Within r²SCAN+rVV10, the reaction Na-O + H2O → Na-OH + H-O of one molecule with one Na-O bond in amorphous Na2Si2O5 (at one 2.33 Å bond picked as typical, with the attacked Na bonded to 5 O, and the leaving O to 1 Si and 3 Na at angles of 94°, 101° and 113° to the bond, in the product) (remark: a learned potential made the glass; other bonds change too; the attacked bond doesn't fully break) is found to have a distance from the attacked Na to the leaving O of 2.48 Å, a distance from the attacked Na to the molecule's O of 2.16 Å, a distance from the molecule's O to the transferred H of 4.03 Å and a distance from the leaving O to the transferred H of 0.98 Å.